Computed values

Formula & Symmetry & System & measured & Method & Remark & Result \\
\hline
Sc2Ir3Zn & P-3m1 & (11-20)-oriented surface, 13.3 Å thick film & - & DFT (PBEsol) & - & density of states within about 0.2 eV of the Fermi level 0.538 states/eV per atom \\
Co5Ni & P-62m & (10-10)-oriented surface, 3.7 Å thick film & - & DFT (r2SCAN) & - & density of states within about 0.2 eV of the Fermi level 0.972 states/eV per atom; spin polarisation near the Fermi level -74.24 %; largest spin moment on one atom 2.153 μB \\
Sc4AuSe3 & P2/c & (010)-oriented surface, 7.7 Å thick film & - & DFT (PBEsol) & - & density of states within about 0.2 eV of the Fermi level 1.004 states/eV per atom \\
thorium monocarbide & - & (001)-oriented slab, slab thickness of about 8 Å & - & DFT (PBEsol) & - & density of states within about 0.2 eV of the Fermi level 0.467 states/eV per atom \\
MnRu5Al4 & P4/mmm & (110)-oriented surface, 4.2 Å thick film & - & DFT (r2SCAN) & doubtful & density of states within about 0.2 eV of the Fermi level 0.856 states/eV per atom; spin polarisation near the Fermi level -20.14 %; largest spin moment on one atom 3.483 μB \\
SrLa4Ag5 & - & (110)-oriented slab, around 8 angstroms thick, outermost silver swapped out for cadmium & - & hybrid DFT (HSE06) & - & density of states within about 0.2 eV of the Fermi level 0.970 states/eV per atom \\
BaCu2Al & P63/mmc & (10-10) surface, 3.7 Å film & - & optPBE-vdW & doubtful & density of states within about 0.2 eV of the Fermi level 0.777 states/eV per atom \\
ordered ScSe0.8S0.2 & Immm & (010)-oriented surface, 8.0 Å thick film & - & DFT (PBEsol) & - & density of states within about 0.2 eV of the Fermi level 0.580 states/eV per atom \\
YIrZn & Cmcm & - & - & DFT (PBEsol) & - & density of states within about 0.2 eV of the Fermi level 0.477 states/eV per atom; shear modulus (Hill average) 51.64 GPa; Young's modulus (Hill average) 136.8 GPa; Poisson's ratio (Hill average) 0.324; longitudinal speed of sound in a polycrystal 4.365 km/s; transverse speed of sound in a polycrystal 2.226 km/s \\
CaLa4Au5 & - & (110)-oriented slab, approx. thickness: 10 Å, orientation: {110} (parent cubic basis), substitution: Y for outermost Ca & - & DFT (PBEsol) & - & density of states within about 0.2 eV of the Fermi level 0.879 states/eV per atom \\
Pd2Te3 & R-3m & (11-20)-oriented surface, 4.0 Å thick film & - & DFT (r2SCAN) & - & density of states within about 0.2 eV of the Fermi level 0.334 states/eV per atom \\
Rh3Al & I4/mmm & (100)-oriented surface, 3.8 Å thick film & - & DFT (PBEsol) & - & density of states within about 0.2 eV of the Fermi level 1.519 states/eV per atom \\
PdNiSn & P-62m & - & - & DFT (r2SCAN) & - & density of states within about 0.2 eV of the Fermi level 0.293 states/eV per atom \\
TiRuCoGe & F-43m & - & - & HISS & - & density of states within about 0.2 eV of the Fermi level 0.232 states/eV per atom; spin polarisation near the Fermi level 100 %; largest spin moment on one atom 1.564 μB \\
WNi2 & P6/mmm & - & - & DFT (LDA) & - & density of states within about 0.2 eV of the Fermi level 0.764 states/eV per atom; mean Fermi velocity 4.365 10⁵ m/s \\
Y5CuGa4 & P4/mmm & (101) surface, 13.7 Å film & - & hybrid DFT (HSE06) & - & density of states within about 0.2 eV of the Fermi level 0.525 states/eV per atom \\
Ti4CrGa3 & I4/mmm & - & - & hybrid DFT (HSE06) & - & density of states within about 0.2 eV of the Fermi level 0.501 states/eV per atom \\
MnRh2Ga & Fm-3m & (110)-oriented surface, 4.2 Å thick film & - & r2SCAN+rVV10 & doubtful & density of states within about 0.2 eV of the Fermi level 0.796 states/eV per atom \\
Sr2Ga2Ge & C2/m & - & - & HISS & - & density of states within about 0.2 eV of the Fermi level 0.225 states/eV per atom \\
TlCoCl3 & P63/mmc & - & - & DFT (PBEsol) & - & density of states within about 0.2 eV of the Fermi level 0.858 states/eV per atom; spin polarisation near the Fermi level -87.76 %; largest spin moment on one atom 2.431 μB \\
manganese ditelluride & P-3m1 & - & MnTe2 (cubic, Pa-3): ordered moment = 5 μB (for Mn, 4.2 K) & LDA (VWN) & - & density of states within about 0.2 eV of the Fermi level 0.662 states/eV per atom; mean Fermi velocity 3.992 10⁵ m/s; spin polarisation near the Fermi level 9.98 %; largest spin moment on one atom 3.257 μB \\
rhenium trioxide & P6/mmm & (10-10)-oriented surface, 9.3 Å thick film & - & hybrid DFT (HSE06) & - & density of states within about 0.2 eV of the Fermi level 0.204 states/eV per atom \\
MgZr3Pt2PdAl2 & Amm2 & (010)-oriented surface, 6.2 Å thick film & - & DFT (r2SCAN) & doubtful & density of states within about 0.2 eV of the Fermi level 0.981 states/eV per atom \\
Sr3MgIn & Cmcm & (010)-oriented surface, 11.0 Å thick film & - & DFT (LDA) & - & density of states within about 0.2 eV of the Fermi level 0.805 states/eV per atom \\